Compound	Space group	Case	Method	Remark	Result
C5Si	P3m1	+1.5% biaxial strain in the (0001) plane	PBE0	-	calculated minimum direct band gap 5.204 eV
Al2PAs	R3m	-	PET-OMAD-S (machine-learned potential)	-	average volume per atom 22 Å³/atom
Co2CuTa	P4/mmm, #123	-	SevenNet-0 (machine-learned potential)	doubtful: it relaxed to a cell whose proportions differ from the given one's by over 8%	E_f 0.0 eV/atom
Ni2TiO4 (nickel orthotitanate)	Fd-3m, #227	-	DFT (PBE)	-	hole eff. mass (directional harmonic avg.) 1.751 m0; highest spin moment of any atom 1.517 Bohr magnetons
Hg2Cd4SSe5	P3m1, #156	under uniaxial strain of +1% in the [0001] direction	r2SCAN meta-GGA	-	average volume per atom 29 Å³/atom
Al3P2As	P3m1, #156	-	GFN1-xTB (tight binding)	-	K0 69 GPa
In3AlO6	R3, #146	-3% equibiaxial strain in (10-10), other strain components zero	HSE06@PBE	-	calculated minimum direct band gap 3.544 eV
NbTi3Si8	Pmm2	-2% uniaxial strain along [100]	DFT (PBEsol)	-	calculated Eg 0.0 eV